Q: What does r2SCAN meta-GGA give for 119Sn Mössbauer spectroscopy of Ti3TaSn2C2 in P3m1?
A: The average Mössbauer isomer shift (IS) referenced to CaSnO3 or SnO2 is 1.99 mm/s.

Q: What does r2SCAN meta-GGA give for 119Sn Mössbauer spectroscopy of CuMn3Sn2S8 in R3m?
A: The average Mössbauer isomer shift (IS) referenced to CaSnO3 or SnO2 is 1.53 mm/s.

Q: What does r2SCAN meta-GGA give for 119Sn Mössbauer spectroscopy of Ca2Rh2Sn3 in C2/m?
A: The average Mössbauer isomer shift (IS) referenced to CaSnO3 or SnO2 is 1.82 mm/s.

Q: What does r2SCAN meta-GGA give for the 119Sn Mössbauer spectrum of Y3NiSn2 in Pnma?
A: The average Mössbauer isomer shift (IS) referenced to CaSnO3 or SnO2 is 1.73 mm/s.